According to PBE, Cu₂AsCl (P3m1, trigonal) ((0001) plane strained biaxially by +2%, remaining dimensions unchanged) has a D(E) averaged from about 0.2 eV below to about 0.2 eV above EF of 0.417 states/eV per atom and a Fermi velocity averaged over the Fermi surface of 4.461 10⁵ m/s. According to revPBE, PtNiGe2 (Pmc21) has a D(E) averaged from about 0.2 eV below to about 0.2 eV above EF of 0.277 states/eV per atom.